Simulation summary

Within HSE06, N on O's site in amorphous InGaZnO4 (cooled at 270 K/ps) (at an O site originally bonded to Ga at 1.90 Å, Zn at 1.98 Å, Zn at 2.05 Å, In at 2.19 Å) (remark: a learned potential made the glass; not checked against measurements, and a related check on crystals missed; the RPA puts such levels lower in energy; one site in one model) is found to have a (+/-) level's depth below the conduction band minimum of 0.82 eV.